Computed values

1. hydroxylated (1̄11) surface of monoclinic HfO₂ with 2.3 terminal and 2.3 bridging OH groups per nm², Ga atom (bonded to 3 C, and to O of the surface) of intact adsorbed GaEt3, adsorption density 0.76 nm⁻²: r2SCAN+rVV10 min. Ga-C bond distance 1.99 Å, largest bond length d(Ga–C) 2.01 Å, r(Ga_ads–O_surf) 2.08 Å, vertical offset Δz from the highest non-H atom of the pre-adsorption surface 1.8 Å